Simulation summary

Compound & Space group & Case & Method & Remark & Result \\
\hline
Ni2Al3 & P-3m1, no. 164 & O_i migration, highest-D direction, (001) in-plane, exposed to H2O and H2 each at 1 bar, Henrian behavior and no compound precipitation assumed & r2SCAN+rVV10 + harmonic transition-state theory on rescaled r2SCAN geometries and vibrations & not checked against measurements; a lower path may have been missed; reaching this path from the most stable site may cost more; beyond the dilute limit, so only a formal value & common logarithm of the permeability coefficient in atoms per metre per second at 100 °C 12.9; common logarithm of the permeability coefficient in atoms per metre per second at 400 °C 16.0; common logarithm of the permeability coefficient in atoms per metre per second at 800 °C 17.6 \\
the reaction MoCp2Cl2* + Zn* → MoCp2Cl* + ZnCl* on Mo(110) & - & - & harmonic transition-state theory on RPBE//rev-vdW-DF2 & the path may rise further; the barrier may be far too high, as the path may not begin at the reactant's lowest pose; only an estimate, as no saddle converged & log10 of the forward rate constant in s⁻¹ at 200 °C, per site at unit coverages -7.5; log10 of the forward rate constant in s⁻¹ at 300 °C, per site at unit coverages -3.8; log10 of the forward rate constant in s⁻¹ at 400 °C, per site at unit coverages -1.2; log10 of the backward rate constant in site⁻¹ s⁻¹ at 300 °C and unit coverages -21.7 \\
gas-phase electron-impact dissociative ionization GeBr2I2 + e⁻ → Br⁺ + GeBrI2 + 2e⁻ & - & - & r2SCAN-D4//ωB97X-D3(BJ) & not checked against measurements & E_th (thermochemical, 0 K) 14.70 eV \\
gas-phase dissociation nHexNH2⁺ → CH3CH2CH2CH2CH2⁺ (rearranged) + CH2NH2 & - & parent molecule: hexylamine & ωB97M-V//ωB97X-D3(BJ) & not checked against measurements & energy change on dissociation at 0 K 1.75 eV \\
amorphous HfO2 with 6.7 OH per nm² & - & F atom (bonded to Hf; accepting an H bond from O) of intact adsorbed HfF4, coverage 0.84 per nm² & PBEsol ΔSCF on r2SCAN+rVV10 geometries & its lab check passed, but had no case like this; one small patch, and a learned potential made the glass & F 1s core-electron binding energy (CEBE) from the adsorbate-free substrate's vacuum level on a scale anchored to one measured line 689.32 eV \\
amorphous indium gallium zinc oxide with an atomic ratio of In:Ga:Zn = 3:1:1 & - & Zn atom (bonded to 4 O; 3.43 Å from the defect) at interstitial H (charge -1; as H on metal; nearest metals Zn at 1.7 Å, In at 1.9 Å, Zn at 2.5 Å, Ga at 3.0 Å and In at 3.1 Å) & LAK on r2SCAN geometries & such values missed their lab check; a learned potential made the glass; usually not the lowest form at this charge & C_Q(⁶⁷Zn) -23.3 MHz \\
H atom elimination from Ir(O)H2 upon gas-phase electron capture to leave the Ir(O)H⁻ anion & - & - & B2GP-PLYP-D3(BJ)//ωB97X-D3(BJ) & not checked against measurements & E_th (thermochemical, 0 K) 0.80 eV \\
the reaction Co(Me-amd)* + H* → Co* + HMe-amd* on Si-terminated CoSi2(111) & - & HMe-amd: N,N'-dimethylacetamidine, Me-amd: N,N'-dimethylacetamidinate & rev-vdW-DF2 & this method puts whole depositions too far uphill & reaction energy with each species adsorbed separately 0.67 eV \\
WC-type TaN & - & Ge_Ta & DFT-r2SCAN & not checked against measurements & lowest principal elastic dipole moment (positive sign: defect expands the lattice) -0.7 eV; P_2, elastic dipole tensor eigenvalue with P_1 ≤ P_2 ≤ P_3 (positive for expansion) -0.7 eV; maximum eigenvalue of the elastic dipole tensor P_ij (positive = expansive) 8.8 eV \\
polar o-phase (Pca21) Hf0.5Zr0.5O2(001) with TaN(110) top and bottom contacts shorted together & - & 8-cation-layer ordered-alloy film, NaCl-type TaN coherently strained to it, single domain, atomically abrupt interfaces, cubic fluorite as the polarization reference & TASK on r2SCAN+rVV10 geometries & the same calculation in r2SCAN+rVV10 missed its lab check; includes any change in the interface's bonding & switching-induced shift of the electron injection barrier (P away from minus toward the electrode) 0.72 eV \\
parallel-stacked bilayer BN (Ab Bc registry) & - & compressed along the stacking direction at 1 GPa, stacking written bottom first, anions in caps & rev-vdW-DF2 with spin-orbit coupling & not checked against measurements & VB edge position at K relative to E_vac on the upper side -5.883 eV; layer-projected weight of the valence band maximum (VBM) on layer 1 from the bottom 100 %; layer-projected weight of the valence band maximum (VBM) on layer 2 from the bottom 0.00 %; E_C(M) − E_vac,top -1.462 eV; CBM weight on layer 1 from the bottom 35 %; CBM weight on layer 2 from the bottom 65 % \\
amorphous Si3N4 with 4.3 NH2 and 4.3 NH per nm², carrying the product of Mo(C6H6)2 → Mo(C6H6)* + C6H6 & - & reaction Mo(C6H6)* + H2 → MoH(C6H6)* + H* (with that H on an atom that held the fragment, with further changes of bonds), 1.16 nm² of surface per supercell & r2SCAN+rVV10 & not checked against measurements; a lower path may exist; includes a rearrangement of the surface; its edge-sharing tetrahedra may be unusually reactive; one patch of a glass that a learned potential made; the adsorbed molecule has a nearly broken bond; the precursor's own reaction is doubtful; the slab has a lower form & reaction barrier from the adsorbed state 1.50 eV \\
fluorinated α-phase Al2O3(0001) with 10.2 F per square nanometre & - & reaction Al* + 3 F* + 3 HI(g) → Al vacancy + AlI3(g) + 3 HF(g) at a top Al atom (originally bonded to 3 F and 3 O), surface: rebuilt, cell area: 1.37 nm² & r2SCAN+rVV10 & this method missed its lab check on which materials etch; the starting site has a lower form; the surface has many rebuilt forms, and lower ones may exist & overall reaction energy per atom removed 5.68 eV \\
monoclinic ZrO2 & - & Vac_O-C_O pair, charge +1, spin 1/2, on the O site with 4 Zr at a mean 2.21 Å and the O site with 3 Zr at a mean 2.09 Å, about C1 symmetry, nucleus: O with 3 Zr at 2.03 to 2.19 Å, 3.05 Å from the atom with the most spin & PBEsol on HSE06 geometries & this charge is never the stable one & isotropic ¹⁷O HFCC -3.48 MHz; b(¹⁷O) in A∥ = a + 2b -4.64 MHz; ¹⁷O C_Q 0.48 MHz; local spin population from Voronoi analysis 0.029 electrons \\
AlN & P63mc & cleavage through a sheet of interstitial N in the (10-10) plane, wurtzite structure, 1.62 N per nm² or 1 per 4 primitive cells of the plane, neutral cell, cut between atomic planes 1.79 Å apart, with Al and N outermost on both sides & HSE06 on r2SCAN geometries & not checked against measurements; may depend on the slab's thickness & change in relaxed ideal work of fracture per N atom (energy at the new surface minus that in the bulk, negative if embrittling) -2.32 eV; relative change in relaxed work of separation with respect to the pure crystal -12.9 %; relaxed work of separation W_sep (both surfaces combined) 4.07 J m⁻² \\
interstitial O in amorphous In-Ga oxide (In:Ga = 1:1) & - & charge -2, as an oxide ion, with O bonded to Ga at 1.92 Å, Ga at 1.95 Å, In at 2.14 Å & DFT-r2SCAN & a learned potential made the glass & ω_max of the defect (harmonic, host fixed) 553 1/cm; Bader charge q_Bader of that O -1.30 e \\